Simulation summary

a free-standing (001) film of 6 cation layers cut from monoclinic (P21/c) Hf0.5Zr0.5O2, Hf and Zr in alternate planes, 2×1 cell, bare, doped with 2 Dy for Hf and 1 O vacancy per 53 Å² cell, dopants in the second cation layer at the face with the lower vacuum level before doping by LDA on r2SCAN+rVV10 geometries (remark: not checked against measurements) → ΔE_sol per Dy, C-type Dy2O3 → m-HfO2 0.361 eV per Dy, Δ(ΔE_vac) on doping (higher minus lower vacuum-level face of the undoped film) -0.58 eV